Simulation summary

compound & functional & remark & k$_{AF}$ (T = 100 K) [W m-1 K-1] & k$_{AF}$ (T = 150 K) [W m-1 K-1] & k$_{AF}$ (T = 200 K) [W m-1 K-1] & k$_{AF}$ (T = 250 K) [W m-1 K-1] & k$_{AF}$ (T = 400 K) [W m-1 K-1] & k$_{AF}$ (T = 500 K) [W m-1 K-1] \\
\hline
a-Ge$_{34}$Te$_{35}$Se$_{31}$ (at.%) & r2SCAN+rVV10 & a learned potential made the glass; this method failed its lab check; its conductivities tend to be low & 0.127 & 0.133 & 0.136 & 0.137 & 0.139 & 0.139 \\